compound	theory	remark	result
amorphous Hf59Al41 oxynitride with 49% N	r2SCAN+rVV10	a learned potential made the glass	mass density ρm 7.82 g cm⁻³
amorphous Zn60In30W10 oxide	r2SCAN+rVV10	a learned potential made the glass	minimum thermal conductivity κ_min at 300 K from the Cahill model 0.87 W/(m K); Cahill-Pohl minimum thermal conductivity at high temperature 0.96 W/(m K); longitudinal acoustic velocity 4.74 km/s; shear sound velocity 2.34 km/s
Al0.54Hf0.46O0.794N0.624 glass	r2SCAN+rVV10	a learned potential made the glass; this method failed its lab check; its conductivities tend to be low	Allen–Feldman κ at 600 K 1.04 W/(m K)
35.6Y2O3·48.5HfO2·15.9Sc2O3 glass	r2SCAN+rVV10	a learned potential made the glass	dens. 6.442 g cm⁻³; Young's modulus 139.277 GPa; average coordination number of the cations 6.306; bond length (mean) 2.200 Å; E_form -3.815 eV per atom
amorphous Al53Zr47 oxide	r2SCAN+rVV10	a learned potential made the glass	mass density ρm 4.56 g cm⁻³
63SiO2·37BaO glass	r2SCAN+rVV10	a learned potential made the glass	minimum thermal conductivity κ_min at 300 K from the Cahill model 0.76 W/(m K); Cahill-Pohl minimum thermal conductivity at high temperature 0.82 W/(m K); longitudinal acoustic velocity 4.46 km/s; shear sound velocity 2.39 km/s
Si43B57 glass (density 2.421 g/cm³)	r2SCAN+rVV10	a learned potential made the glass; this method failed its lab check; its conductivities tend to be low	κAF at 300 K 0.808 W/(m K); thermal diffusivity D at T = 300 K 0.376 mm²/s
amorphous Ni60Fe13B12Si10Cr5	DFT (r2SCAN)	a learned potential made the glass	harmonic specific heat at 100 K 0.238 J g⁻¹ K⁻¹; harmonic specific heat at 150 K 0.334 J g⁻¹ K⁻¹; harmonic specific heat at 200 K 0.390 J g⁻¹ K⁻¹; harmonic specific heat at 250 K 0.424 J g⁻¹ K⁻¹; harmonic specific heat at 300 K 0.445 J g⁻¹ K⁻¹; harmonic specific heat at 400 K 0.470 J g⁻¹ K⁻¹